Calculated properties

ordered Hf0.5Ti0.5I4 in P2, uniaxially strained by +0.5% along [100]
functional: PBE+D3(BJ)
calculated E_gap: 1.0 eV

CoNiAl2 in P4/mmm, +1.2% biaxial strain in the (100) plane
functional: PBEsol
calculated E_gap: 0.0 eV